Simulation summary

Cr2CoC (space group Pnma), (100) surface, 7.7 Å film by GGA-PBEsol => surface energy 3.69 J/m²
LiSeAsS(010) surface (space group Cm, no. 8), slab thickness = 10.6 Å by PET-OMat-S+D3(BJ) (machine-learned potential) => surface energy 0.39 J/m²